Computed values

When In2Ga2S3Se (space group P3m1) is calculated with PET-MAD-S 1.6+D3(BJ) (machine-learned potential) (remark: without LO-TO splitting), the highest optical phonon frequency at Γ is 332 cm^-1.